Computed values

Crystal & Space group & System & lab value & Functional & Remark & Result \\
\hline
YSc$_{2}$Ge$_{6}$SbTe$_{12}$ (1 3 $\bar{3}$) surface & No. 12 & - & - & r2SCAN+rVV10 & - & surface energy 0.43 J/m² \\
LaRuPtSi$_{2}$ & No. 129 & - & - & r²SCAN & - & volume 17.9 Å³ per atom \\
tungsten tetraboride & No. 194 & - & - & r²SCAN & - & formation energy -0.24 eV per atom \\
V$_{2}$W$_{3}$Bi & No. 139 & - & - & r²SCAN & - & calculated band gap 0.00 eV \\
Li$_{17}$EuTa$_{18}$O$_{35}$N & No. 8 & - & - & HSE & - & calculated band gap 2.00 eV \\
antiperovskite La$_{3}$InO & No. 221 & - & - & r2SCAN+rVV10 & - & formation energy -1.63 eV per atom \\
Rb$_{5}$Ca$_{2}$Y$_{2}$TaO$_{10}$ & No. 12 & - & - & an estimate of Ce³⁺'s light (r2SCAN+U ΔSCF and a learned potential's force constants) & - & estimated Stokes shift of Ce³⁺ 0.36 eV; estimated width of each of Ce³⁺'s two emission bands at 300 K 257 meV \\
Nb$_{4}$FeGa & No. 124 & - & - & r²SCAN & - & density 8.29 g/cm³; energy above competing phases 83 meV/atom; cohesive energy 5.65 eV/atom; states at Fermi level 0.87 per eV per atom \\
Ta$_{3}$Co$_{2}$Sb$_{2}$ & No. 139 & - & - & r²SCAN & - & volume 19.1 Å³ per atom \\
TiTe$_{4}$ & No. 124 & - & - & r²SCAN & - & net magnetic moment 0.00 μB per atom \\
L11 NiCu & R-3m & - & Cu0.5Ni0.5 (alloy, Fm-3m): Young's modulus = 200 GPa (film, homogeneous annealed foil, (111) texture, in-plane, microtensile test) & r²SCAN & - & shear modulus 81 GPa; Young's modulus 213 GPa \\
Ti$_{9}$GeAs$_{8}$ (10$\bar{1}$0) surface & No. 187 & - & - & r²SCAN & - & adsorption energy of whole H2 in r2SCAN -0.23 eV \\
LuSiBO$_{5}$ & No. 14 & - & - & r²SCAN & - & net magnetic moment 0.00 μB per atom \\
Co$_{4}$TlAs$_{12}$ & No. 204 & - & - & r²SCAN & - & net magnetic moment 0.00 μB per atom \\
BaMgSe$_{2}$ (1 0 0) surface & No. 62 & - & - & r²SCAN & - & surface energy 0.50 J/m² \\
Fe$_{4}$Co$_{3}$Pt & No. 229 & - & - & r²SCAN & - & net magnetic moment 2.31 μB per atom \\
Nd$_{2}$Re$_{3}$B$_{6}$ (1 1 $\bar{3}$) surface & No. 15 & - & - & r²SCAN & - & work function 3.64 eV \\
Hf$_{4}$TlGaPbN$_{2}$ & No. 31 & - & - & r²SCAN & - & bulk modulus 115 GPa \\
beryllium tungstate & No. 216 & - & - & r²SCAN & - & hole self-trapping energy 0.41 eV; depth of the self-trapped hole's level 0.99 eV \\
Ag2GaCrSe4 & C2 & - & - & r2SCAN+rVV10 & - & formation energy -0.40 eV per atom \\
K$_{2}$LiGdH$_{6}$ & No. 225 & - & - & HSE & - & calculated band gap 3.16 eV \\
ZnMo$_{2}$O$_{4}$ & No. 216 & no spin & - & r²SCAN & - & volume 11.1 Å³ per atom \\
Ca$_{3}$HgSn$_{2}$As$_{2}$Se$_{2}$ & No. 164 & - & - & r2SCAN+rVV10 & - & calculated band gap 0.23 eV \\
Mo2OsAs7 & I4/mmm & (211) surface & - & r²SCAN & on (211), next to Mo & barrier to splitting adsorbed H2 in r2SCAN 0.22 eV; transition-state energy for splitting H2 in r2SCAN -0.26 eV; energy of H2's fragments side by side in r2SCAN -0.30 eV \\